DFT results

r2SCAN+rVV10 gives KZnPuS3 (space group Cmcm) a magnitude of C$_Q$(Zn) of 13.8 MHz and a highest nuclear quadrupole resonance frequency of zinc of 4.11 MHz.
r2SCAN+SOC gives RbPaI$_6$ (space group C2/m, No. 12) a VB spin splitting of 0.00 meV, a linear-in-k valence-band spin-splitting parameter of 0.00 eV Å, a spin splitting of the conduction band of 0.00 meV and a spin-splitting coefficient α for conduction electrons of 0.00 eV Å.
r²SCAN gives Ca$_3$AlP$_3$ (space group Pnma, No. 62) a band-gap shift per unit pressure of -38.3 meV/GPa, a computed band gap volume deformation potential of 2.07 eV, a computed derivative of the smallest direct gap with respect to ln V of 2.07 eV and a bulk modulus −V(∂P/∂V) of 53.9 GPa.
r²SCAN predicts that Mg3PtAg2 (space group P-3m1) has a mean atomic volume of 17.1 Å³/atom.